Calculated properties

Ge on Si's site next to interstitial Cu in diamond cubic Si (Fd-3m) (charge 0, spin 1/2, about C2v symmetry, nucleus: Si with 4 Si at 2.35 to 2.36 Å, 4.8 Å from the atom with the most spin, mean of 2 alike) was studied in r2SCAN on HSE06 geometries (remark: probably depends on the cell's size), where its net spin on the atom (in its Voronoi cell) equals 0.024 electrons.
Within HSE, Si on La's site next to a vacancy of La in hexagonal La2O3 (P-3m1) (charge -1, spin 1/2, about C1 symmetry, nucleus: La with 7 O at 2.36 to 2.88 Å, 4.56 Å from the atom with the most spin) (remark: this charge is never the stable one) is found to have a net spin on the atom (in its Voronoi cell) of 0.004 electrons, a net s spin on the atom (in its PAW sphere) of 0.001 electrons, a net p spin on the atom (in its PAW sphere) of 0.002 electrons and a net d spin on the atom (in its PAW sphere) of 0.001 electrons.
Within HSE, the (La_Hf + Ta_Hf) complex in HfO2 (Pca21) (charge -3, spin 1/2, about C1 symmetry, nucleus: Hf with 7 O at 2.07 to 2.50 Å, 3.05 Å from the atom with the most spin) (remark: the electron may be partly the host's own) is found to have a net spin on the atom (in its Voronoi cell) of 0.096 electrons, a net s spin on the atom (in its PAW sphere) of 0.001 electrons, a net p spin on the atom (in its PAW sphere) of 0.002 electrons and a net d spin on the atom (in its PAW sphere) of 0.063 electrons.
Within DD-PBE0 on HSE06 geometries, the point defect Mn_Ti in rutile TiO2 (P42/mnm) (charge -1, spin 2, about D2h symmetry, nucleus: Ti with 6 O at 1.89 to 2.00 Å, 2.9 Å from the atom with the most spin, mean of 2 alike) is found to have a net spin on the atom (in its Voronoi cell) of 0.025 electrons.
Within DD-PBE0 on HSE06 geometries, the (Mg_Si + S_O) complex in alpha-quartz SiO2 (charge +1, spin 1/2, about C1 symmetry, nucleus: Si with 3 O at 1.59 to 1.61 Å and 1 S at 2.32 Å, 2.32 Å from the atom with the most spin) (remark: this charge is never the stable one) is found to have a net spin on the atom (in its Voronoi cell) of 0.004 electrons.
W on Zr's site in monoclinic ZrO2 (P21/c) (charge +1, spin 1/2, about C1 symmetry, nucleus: W with 7 O at 1.91 to 2.24 Å, part of the defect and with the most spin) was studied in DD-PBE0 on HSE06 geometries, where its net spin on the atom (in its Voronoi cell) equals 0.750 electrons.
F on O's site next to Y on Hf's site in HfZrO4 (Pc) (polar orthorhombic phase, Hf and Zr in alternate (001) planes, charge +1, spin 1/2, on the O site with 2 Hf and 1 Zr at a mean 2.11 Å, about C1 symmetry, nucleus: Zr with 7 O at 2.09 to 2.26 Å, 2.12 Å from the atom with the most spin) was studied in PBEsol on HSE06 geometries (remark: a lower, rearranged state exists), where its net spin on the atom (in its Voronoi cell) equals -0.008 electrons.
Within DD-PBE0 on HSE06 geometries, La on Al's site next to Zr on Al's site in alpha-Al2O3 (R-3c) (charge 0, spin 1/2, about C3 symmetry, nucleus: Zr with 6 O at 2.08 to 2.13 Å, part of the defect and with the most spin) is found to have a net spin on the atom (in its Voronoi cell) of 0.629 electrons.
The (Al_Si + B_C) complex in 3C-SiC (F-43m) (3C polytype, charge -1, spin 1/2, about C3v symmetry, nucleus: C with 4 Si at 1.88 to 1.89 Å, 6.31 Å from the atom with the most spin, mean of 3 alike) was studied in r2SCAN on HSE06 geometries, where its net spin on the atom (in its Voronoi cell) equals 0.008 electrons.
The (P_Ge + O_i) complex in zinc-blende Si0.5Ge0.5 (an ordered alloy, charge 0, spin 1/2, about Cs symmetry, nucleus: P with 1 O at 1.59 Å and 3 Si at 2.31 to 2.32 Å, part of the defect and with the most spin) was studied in r2SCAN on HSE06 geometries (remark: this charge is never the stable one; probably depends on the cell's size; sensitive to the k-mesh), where its net spin on the atom (in its Voronoi cell) equals 0.114 electrons.
Within DD-PBE0 on HSE06 geometries, As on Ge's site next to a vacancy of Ge in diamond-cubic Ge (Fd-3m) (at the measured lattice, charge 0, spin 1/2, about Cs symmetry, nucleus: Ge with 3 Ge at 2.47 to 2.48 Å, with the most spin) (remark: probably depends on the cell's size; sensitive to the k-mesh) is found to have a net spin on the atom (in its Voronoi cell) of 0.236 electrons.
The (Si_Ge + V_Ge) complex in rutile GeO2 (charge -3, spin 1/2, about C1 symmetry, nucleus: Si with 6 O at 1.76 to 1.81 Å, part of the defect, 1.8 Å from the atom with the most spin) was studied in DD-PBE0 on HSE06 geometries, where its net spin on the atom (in its Voronoi cell) equals -0.010 electrons.
Within HSE, Os on Si's site in beta-Si3N4 (P63/m) (charge +1, spin 1/2, about Cs symmetry, nucleus: Si with 4 N at 1.71 to 1.73 Å, 3.02 Å from the atom with the most spin, mean of 2 alike) is found to have a net spin on the atom (in its Voronoi cell) of 0.005 electrons and a net d spin on the atom (in its PAW sphere) of 0.002 electrons.
The (Si_Hf + Y_Hf) complex in zircon-type HfSiO4 (charge 0, spin 1/2, about Cs symmetry, nucleus: Si with 5 O at 1.72 to 1.83 Å and 1 Si at 2.51 Å, part of the defect, 2.72 Å from the atom with the most spin) was studied in HSE (remark: a lower, rearranged state exists), where its net spin on the atom (in its Voronoi cell) equals -0.002 electrons.
Within HSE, the (Al_Ga + F_i) complex in GaN (charge 0, spin 1/2, about Cs symmetry, nucleus: F with 1 Al at 1.72 Å, part of the defect, 2.1 Å from the atom with the most spin) (remark: this charge is never the stable one) is found to have a net spin on the atom (in its Voronoi cell) of 0.077 electrons, a net s spin on the atom (in its PAW sphere) of 0.004 electrons and a net p spin on the atom (in its PAW sphere) of 0.067 electrons.
Within PBEsol on HSE06 geometries, the (Te_As + V_Ga) complex in GaAs (charge -1, spin 1/2, about Cs symmetry, nucleus: Ga with 4 As at 2.44 to 2.49 Å, 5.95 Å from the atom with the most spin, mean of 2 alike) (remark: sensitive to the k-mesh) is found to have a net spin on the atom (in its Voronoi cell) of 0.017 electrons.
Within HSE, N on O's site next to N on O's site in rutile SnO2 (P42/mnm) (charge -1, spin 1/2, about Cs symmetry, nucleus: Sn with 1 N at 2.02 Å and 5 O at 2.08 to 2.10 Å, 4.18 Å from the atom with the most spin, mean of 2 alike) is found to have a net spin on the atom (in its Voronoi cell) of 0.000 electrons, a net s spin on the atom (in its PAW sphere) of -0.001 electrons, a net p spin on the atom (in its PAW sphere) of -0.001 electrons and a net d spin on the atom (in its PAW sphere) of 0.001 electrons.
Within HSE, the point defect Ge_Y in cubic Y2O3 (charge 0, spin 1/2, on the Y site with 6 O at a mean 2.28 Å, about C3 symmetry, nucleus: Y with 6 O at 2.26 to 2.31 Å, 5.17 Å from the atom with the most spin, mean of 3 alike) (remark: this charge is never the stable one) is found to have a net spin on the atom (in its Voronoi cell) of 0.000 electrons.
Within r2SCAN on HSE06 geometries, the point defect Pt_In in InP (charge +1, spin 1, about Cs symmetry, nucleus: In with 4 P at 2.55 to 2.59 Å, 4.18 Å from the atom with the most spin, mean of 2 alike) (remark: the ground state is unsure) is found to have a net spin on the atom (in its Voronoi cell) of 0.022 electrons.